Simulation summary

Crystal; Space group; Case; Method; Remark; Formation energy [eV]
Sc7AlN8; P2/m; neutral N vacancy (site 1 of 4), 32-atom cell, from the pure elements; r2SCAN meta-GGA; -; 4.25
Ga4Al3AsSb6; P1, No. 1; neutral Ga vacancy (site 4 of 4), 42-atom simulation cell, with respect to the elemental phases; AM05; doubtful: it includes the strain energy of another functional's geometry; 2.21
SrLaCoH6; F-43m; neutral La vacancy, 36-atom cell, from the pure elements; DFT (PBEsol); -; 1.72
ScPd2Ag; P4/mmm, No. 123; neutral Pd-on-Ag antisite defect, 32-atom simulation cell, with respect to the elemental phases; SevenNet-0 (machine-learned potential); -; -0.67
Ir3Ni7; C2/m, No. 12; neutral Ni vacancy (site 2 of 4), iridium-rich, 30 atoms/cell; MACE-MPA-0 (machine-learned potential); -; 1.73
ZrNb3V8; P3m1, No. 156; neutral Nb vacancy (next to 3 Nb, 12 V and 1 Zr), 36-atom simulation cell, with respect to the elemental phases; HSE06 hybrid DFT; doubtful: it includes the strain energy of another functional's geometry; 5.61
TiNb2Sn; P4_2/mmc, No. 131; neutral Sn vacancy, 32-atom simulation cell, with respect to the elemental phases; HSE06 hybrid DFT; doubtful: it includes the strain energy of another functional's geometry; 4.84
ZrGe5N8; I-4, No. 82; neutral Ge vacancy (site 2 of 2), 28-atom simulation cell, with respect to the elemental phases; r2SCAN+D3(BJ); doubtful: it includes the strain energy of another functional's geometry; 6.39
SrPd6Si4; P-6m2, No. 187; neutral Si-on-Pd antisite defect (11-fold site), 33-atom simulation cell, with respect to the elemental phases; DFT (PBEsol); -; 2.21
tellurium(IV) bromide; P-1, No. 2; neutral interstitial Li atom, bromine-rich, 30 atoms/cell; DFT-LDA; doubtful: it includes the strain energy of another functional's geometry; -2.44
Sc6InS4; P2_1/m, No. 11; neutral In-on-S antisite defect (site 2 of 2), 44-atom simulation cell, with respect to the elemental phases; r2SCAN+D3(BJ); doubtful: it includes the strain energy of another functional's geometry; 4.59
Sn2AsTe; P-3m1; neutral Sn vacancy (next to 6 Te), 36-atom cell, from the pure elements; r2SCAN meta-GGA; -; 0.23
NaTaN2; I-42d; neutral Na vacancy, 32-atom cell, from the pure elements; r2SCAN+D3(BJ)-ATM; -; 3.91
VMo3Ga2C2; P3m1, No. 156; neutral Mo-on-vanadium antisite defect, 32-atom simulation cell, with respect to the elemental phases; HSE06 hybrid DFT; doubtful: it includes the strain energy of another functional's geometry; 0.94
CdSn4Te5; I4/mmm, No. 139; neutral Cd-on-Te antisite defect (next to 4 Cd and 2 Sn), 50-atom simulation cell, with respect to the elemental phases; r2SCAN meta-GGA; -; 1.93
Ti5Rh3; Im-3m, No. 229; neutral Rh vacancy, rhodium-rich, 32 atoms/cell; r2SCAN+SOC; doubtful: it includes the strain energy of another functional's geometry; 2.88
Nb10Ga3Sn3; P1, No. 1; neutral Ga vacancy (next to 2 Ga and 8 Nb), 32-atom simulation cell, with respect to the elemental phases; DFT (PBEsol); -; 3.29
Y2PdGa7; P-4m2, No. 115; neutral Ga-on-Y antisite defect, 30-atom simulation cell, with respect to the elemental phases; TM; doubtful: it includes the strain energy of another functional's geometry; 2.88
Bi4As3; R-3m, No. 166; neutral As self-interstitial, bismuth-rich, 28 atoms/cell; HSE06 hybrid DFT; doubtful: it includes the strain energy of another functional's geometry; 0.28
K2NaCdF6; I4/m, No. 87; neutral F vacancy (2-fold site), 30-atom simulation cell, with respect to the elemental phases; PET-MAD-S 1.6 (machine-learned potential); -; 1.18
PdZrWSe6; -; neutral Se vacancy (site 2 of 6) in a sheet, 27-atom simulation cell, with respect to the elemental phases; r2SCAN meta-GGA; -; 1.28
Ta5As2P3; P-6m2, No. 187; neutral P vacancy (site 2 of 2), 30-atom simulation cell, with respect to the elemental phases; r2SCAN+SOC; doubtful: it includes the strain energy of another functional's geometry; 4.81
Ga5AlN2P4; Cm, No. 8; neutral N vacancy (site 1 of 2), 36-atom simulation cell, with respect to the elemental phases; DFT-LDA; doubtful: it includes the strain energy of another functional's geometry; 2.40
Ta2W5Mo; Pbam, No. 55; neutral W vacancy (site 1 of 3), 32-atom simulation cell, with respect to the elemental phases; rev-vdW-DF2; doubtful: it includes the strain energy of another functional's geometry; 3.89
FeAl2B2; P4/mbm; neutral B interstitial, 40-atom cell, from the pure elements; r2SCAN meta-GGA; doubtful: it includes the strain energy of another functional's geometry; 1.74
strontium tellurate; I4_1/a, No. 88; neutral O self-interstitial, 24-atom simulation cell, with respect to the elemental phases; r2SCAN meta-GGA; -; 1.68
LaNi3Zn2; P6/mmm, No. 191; neutral Zn-on-La antisite defect, 36-atom simulation cell, with respect to the elemental phases; MS-B86bl; doubtful: it includes the strain energy of another functional's geometry; 1.15
La2Zn4Al3Si; P-4m2, No. 115; neutral Si vacancy, 40-atom simulation cell, with respect to the elemental phases; PET-MAD-S 1.6 (machine-learned potential); -; 0.96
Ca3Pd2; P4/mbm, No. 127; neutral Ca vacancy (4-fold site), palladium-rich, 30 atoms/cell; DFT (PBEsol); -; 0.59
SrNi2Sb2; P4/nmm, No. 129; neutral Ni vacancy (5-fold site), 30-atom simulation cell, with respect to the elemental phases; HSE06 hybrid DFT; doubtful: it includes the strain energy of another functional's geometry; 0.51
SrW4O12; Im-3m, No. 229; neutral interstitial H atom, 34-atom simulation cell, with respect to the elemental phases; PET-MAD-S 1.6 (machine-learned potential); doubtful: the cell's symmetry or starting geometry may have kept it from a lower structure; 3.18
NbRh2Zn; I4/mmm, No. 139; neutral Nb-on-Zn antisite defect, 32-atom simulation cell, with respect to the elemental phases; r2SCAN+SOC; doubtful: it includes the strain energy of another functional's geometry; 1.17